First-principles data

Calculations on intermetallic La2Ag2In3 (C2/m, no. 12) with r²SCAN yield an absorption cross section per particle volume (C_abs/V) for a small sphere immersed in water, 400 to 700 nm of 19 μm²/μm³ and an absorption cross section per particle volume (C_abs/V) for a small sphere immersed in water, 700 to 1350 nm of 5.3 μm²/μm³.
With r²SCAN, we obtain for intermetallic Ag2Zn5Al (Pbam, no. 55) an absorption cross section per particle volume (C_abs/V) for a small sphere immersed in water, 400 to 700 nm of 11 μm²/μm³ and an absorption cross section per particle volume (C_abs/V) for a small sphere immersed in water, 700 to 1350 nm of 1.4 μm²/μm³.
With r²SCAN, we obtain for intermetallic ZnInGa (C2/m, no. 12) an absorption cross section per particle volume (C_abs/V) for a small sphere immersed in water, 400 to 700 nm of 4.6 μm²/μm³ and an absorption cross section per particle volume (C_abs/V) for a small sphere immersed in water, 700 to 1350 nm of 1.5 μm²/μm³.
With r2SCAN+rVV10, we obtain for barium silver antimonide (Ba2AgSb2) (C2/m, no. 12) an absorption cross section per particle volume (C_abs/V) for a small sphere immersed in water, 400 to 700 nm of 13 μm²/μm³ and an absorption cross section per particle volume (C_abs/V) for a small sphere immersed in water, 700 to 1350 nm of 2.1 μm²/μm³.
With r²SCAN, we obtain for ScGe3 (Cmcm) an absorption cross section per particle volume (C_abs/V) for a small sphere immersed in water, 400 to 700 nm of 12 μm²/μm³ and an absorption cross section per particle volume (C_abs/V) for a small sphere immersed in water, 700 to 1350 nm of 3.1 μm²/μm³.
With r²SCAN, we obtain for skutterudite As12Os4Pr an absorption cross section per particle volume (C_abs/V) for a small sphere immersed in water, 400 to 700 nm of 6.3 μm²/μm³ and an absorption cross section per particle volume (C_abs/V) for a small sphere immersed in water, 700 to 1350 nm of 1.9 μm²/μm³.
With r²SCAN, we obtain for intermetallic YAu6In (C2/m, no. 12) an absorption cross section per particle volume (C_abs/V) for a small sphere immersed in water, 400 to 700 nm of 21 μm²/μm³ and an absorption cross section per particle volume (C_abs/V) for a small sphere immersed in water, 700 to 1350 nm of 3.1 μm²/μm³.
Calculations on ScTi2Co2 (P4/mbm) with r²SCAN yield an absorption cross section per particle volume (C_abs/V) for a small sphere immersed in water, 400 to 700 nm of 11 μm²/μm³ and an absorption cross section per particle volume (C_abs/V) for a small sphere immersed in water, 700 to 1350 nm of 4.1 μm²/μm³.
With r²SCAN, we obtain for Ge3SSe2 (C2/m, no. 12) an absorption cross section per particle volume (C_abs/V) for a small sphere immersed in water, 400 to 700 nm of 6.7 μm²/μm³ and an absorption cross section per particle volume (C_abs/V) for a small sphere immersed in water, 700 to 1350 nm of 1.5 μm²/μm³.
Calculations on copper gallium selenide (CuGa2Se4) (I-42m, no. 121) with r²SCAN yield an absorption cross section per particle volume (C_abs/V) for a small sphere immersed in water, 400 to 700 nm of 3.7 μm²/μm³ and an absorption cross section per particle volume (C_abs/V) for a small sphere immersed in water, 700 to 1350 nm of 15 μm²/μm³.
Calculations on Zn4In2Ga5 (C2/m) with r²SCAN yield an absorption cross section per particle volume (C_abs/V) for a small sphere immersed in water, 400 to 700 nm of 5.9 μm²/μm³ and an absorption cross section per particle volume (C_abs/V) for a small sphere immersed in water, 700 to 1350 nm of 1.6 μm²/μm³.
Calculations on Li2ZrP2 (P-3m1) with r²SCAN yield an absorption cross section per particle volume (C_abs/V) for a small sphere immersed in water, 400 to 700 nm of 17 μm²/μm³ and an absorption cross section per particle volume (C_abs/V) for a small sphere immersed in water, 700 to 1350 nm of 3.3 μm²/μm³.
With r2SCAN+rVV10, we obtain for ordered SnSe0.5S0.5 (R-3m, no. 166) an absorption cross section per particle volume (C_abs/V) for a small sphere immersed in water, 400 to 700 nm of 8.1 μm²/μm³ and an absorption cross section per particle volume (C_abs/V) for a small sphere immersed in water, 700 to 1350 nm of 2.3 μm²/μm³.
Calculations on Ba2Mg6AgAl (R-3m) with r²SCAN yield an absorption cross section per particle volume (C_abs/V) for a small sphere immersed in water, 400 to 700 nm of 18 μm²/μm³ and an absorption cross section per particle volume (C_abs/V) for a small sphere immersed in water, 700 to 1350 nm of 4.9 μm²/μm³.
With r²SCAN, we obtain for intermetallic RuAl3 (Cmcm, no. 63) an absorption cross section per particle volume (C_abs/V) for a small sphere immersed in water, 400 to 700 nm of 11 μm²/μm³ and an absorption cross section per particle volume (C_abs/V) for a small sphere immersed in water, 700 to 1350 nm of 4.5 μm²/μm³.
With r²SCAN, we obtain for Pd8Ge2As (Immm) an absorption cross section per particle volume (C_abs/V) for a small sphere immersed in water, 400 to 700 nm of 18 μm²/μm³ and an absorption cross section per particle volume (C_abs/V) for a small sphere immersed in water, 700 to 1350 nm of 4.2 μm²/μm³.
With r2SCAN+U, we obtain for BiMn2PtO8 (Cmmm) an absorption cross section per particle volume (C_abs/V) for a small sphere immersed in water, 400 to 700 nm of 9.4 μm²/μm³ and an absorption cross section per particle volume (C_abs/V) for a small sphere immersed in water, 700 to 1350 nm of 6.6 μm²/μm³.
Calculations on iron aluminum germanide (Fe2AlGe) (Fm-3m, no. 225) with r²SCAN yield an absorption cross section per particle volume (C_abs/V) for a small sphere immersed in water, 400 to 700 nm of 17 μm²/μm³ and an absorption cross section per particle volume (C_abs/V) for a small sphere immersed in water, 700 to 1350 nm of 7.9 μm²/μm³.
Calculations on intermetallic Y2Ni3AgSn4 (P-4m2, no. 115) with r²SCAN yield an absorption cross section per particle volume (C_abs/V) for a small sphere immersed in water, 400 to 700 nm of 18 μm²/μm³ and an absorption cross section per particle volume (C_abs/V) for a small sphere immersed in water, 700 to 1350 nm of 7.7 μm²/μm³.
With r²SCAN, we obtain for Ge2SSc3 (Immm, no. 71) an absorption cross section per particle volume (C_abs/V) for a small sphere immersed in water, 400 to 700 nm of 18 μm²/μm³ and an absorption cross section per particle volume (C_abs/V) for a small sphere immersed in water, 700 to 1350 nm of 8.5 μm²/μm³.
With r²SCAN, we obtain for yttrium magnesium oxide (YMgO) (Cmce, no. 64) an absorption cross section per particle volume (C_abs/V) for a small sphere immersed in water, 400 to 700 nm of 50 μm²/μm³ and an absorption cross section per particle volume (C_abs/V) for a small sphere immersed in water, 700 to 1350 nm of 2.0 μm²/μm³.
Calculations on Ti2Cd (I4/mmm) with r²SCAN yield an absorption cross section per particle volume (C_abs/V) for a small sphere immersed in water, 400 to 700 nm of 14 μm²/μm³ and an absorption cross section per particle volume (C_abs/V) for a small sphere immersed in water, 700 to 1350 nm of 3.9 μm²/μm³.
Calculations on IrAl2 (Pnma) with r²SCAN yield an absorption cross section per particle volume (C_abs/V) for a small sphere immersed in water, 400 to 700 nm of 13 μm²/μm³ and an absorption cross section per particle volume (C_abs/V) for a small sphere immersed in water, 700 to 1350 nm of 6.6 μm²/μm³.
Calculations on thulium antimonide (Tm3Sb) (P42/n, no. 86) with r2SCAN+rVV10 yield an absorption cross section per particle volume (C_abs/V) for a small sphere immersed in water, 400 to 700 nm of 21 μm²/μm³ and an absorption cross section per particle volume (C_abs/V) for a small sphere immersed in water, 700 to 1350 nm of 6.9 μm²/μm³.
With r²SCAN, we obtain for intermetallic ScZrCd6 (P-6m2, no. 187) an absorption cross section per particle volume (C_abs/V) for a small sphere immersed in water, 400 to 700 nm of 20 μm²/μm³ and an absorption cross section per particle volume (C_abs/V) for a small sphere immersed in water, 700 to 1350 nm of 5.5 μm²/μm³.
Calculations on intermetallic La6Zn5Al (Cmmm, no. 65) with r²SCAN yield an absorption cross section per particle volume (C_abs/V) for a small sphere immersed in water, 400 to 700 nm of 18 μm²/μm³ and an absorption cross section per particle volume (C_abs/V) for a small sphere immersed in water, 700 to 1350 nm of 4.5 μm²/μm³.
Calculations on VMo6 (R-3m) with r²SCAN yield an absorption cross section per particle volume (C_abs/V) for a small sphere immersed in water, 400 to 700 nm of 9.3 μm²/μm³ and an absorption cross section per particle volume (C_abs/V) for a small sphere immersed in water, 700 to 1350 nm of 3.8 μm²/μm³.
With r²SCAN, we obtain for intermetallic YMg2Pd4In (R-3m, no. 166) an absorption cross section per particle volume (C_abs/V) for a small sphere immersed in water, 400 to 700 nm of 26 μm²/μm³ and an absorption cross section per particle volume (C_abs/V) for a small sphere immersed in water, 700 to 1350 nm of 4.7 μm²/μm³.
With r²SCAN, we obtain for V4InC2P (P-6m2) an absorption cross section per particle volume (C_abs/V) for a small sphere immersed in water, 400 to 700 nm of 12 μm²/μm³ and an absorption cross section per particle volume (C_abs/V) for a small sphere immersed in water, 700 to 1350 nm of 4.5 μm²/μm³.
Calculations on lanthanum aluminum silicide (La2AlSi3) (Imm2, no. 44) with r²SCAN yield an absorption cross section per particle volume (C_abs/V) for a small sphere immersed in water, 400 to 700 nm of 16 μm²/μm³ and an absorption cross section per particle volume (C_abs/V) for a small sphere immersed in water, 700 to 1350 nm of 6.0 μm²/μm³.
With r²SCAN, we obtain for yttrium zirconium niobium nitride (Y3Zr2NbN6) (C2/m, no. 12) an absorption cross section per particle volume (C_abs/V) for a small sphere immersed in water, 400 to 700 nm of 42 μm²/μm³ and an absorption cross section per particle volume (C_abs/V) for a small sphere immersed in water, 700 to 1350 nm of 5.0 μm²/μm³.
Calculations on intermetallic Y2CuAg (P4/mmm, no. 123) with r²SCAN yield an absorption cross section per particle volume (C_abs/V) for a small sphere immersed in water, 400 to 700 nm of 32 μm²/μm³ and an absorption cross section per particle volume (C_abs/V) for a small sphere immersed in water, 700 to 1350 nm of 6.8 μm²/μm³.